melt-quenched amorphous InGaZnO4 (quench rate 3 K/ps), Zn atom (with a share of the trapped electrons; neighbours O at 2.01, 2.01 and 2.01 Å; nearest metal In at 2.57 Å; 4.3 Å from the defect) at interstitial H (charge -1; as a hydroxyl; nearest metals Ga at 2.4 Å, In at 2.4 Å, Zn at 2.4 Å, In at 2.7 Å and Ga at 3.4 Å) by r2SCAN ΔSCF (remark: not checked against measurements; a learned potential made the glass; metals trap two of the electrons, and in HSE06 such forms are almost never as stable as charge +1; includes a lasting rearrangement of the glass; without the cell's charged background, about 0.2 eV higher per unit of positive charge) => core-electron binding energy shift ΔCEBE of Zn 2p from the Zn mean in the defect-free film 0.05 eV
a-SiO2 slab with 4.1 surface OH per nm², reaction O-H* + Al(iBu)3 → O-Al(iBu)2* + isobutane (Al(iBu)3 = triisobutylaluminium), supercell area of 1.45 nm² by ωB97M-V//r2SCAN+rVV10 (remark: not checked against measurements; one patch of a glass that a learned potential made; the reference surface relaxed to a lower form; the slab has a lower form) => reaction energy from the separated reactants to the adsorbed products -2.97 eV, ΔE_r for non-interacting reactants going to non-interacting products -2.64 eV, ΔE_r for non-interacting reactants going to non-interacting products, with the surface annealed -2.76 eV, energy of desorption of the volatile product 0.34 eV